Simulation summary

orthorhombic ErSeI [No. 59], +1% biaxial strain in the (001) plane, other dimensions held
functional: rVV10+SOC
remark: not the ground state
magnetic moment per atom: 0.91 μB per atom

cubic indium monotelluride (InTe) [No. 225], +2% uniaxial strain along [110]
functional: rMGGAC
remark: doubtful: the run may have ended in a false, metastable or unconverged electronic or spin state
mean density of states in a window of roughly ±0.2 eV centred on E_F: 0.477 states/eV per atom
⟨v_F⟩: 8.802 10⁵ m/s

CsNaOsO4 [I-4], +2% uniaxial strain along [001]
functional: B1WC
computed bandgap: 2.34 eV

Zr4Co3NiSi4 [Pm], +0.75% shear strain between [010] and [001]
functional: PET-MAD-S 1.6 (machine-learned potential)
strain energy: 0.259 meV atom⁻¹
tangential stress: 0.769 GPa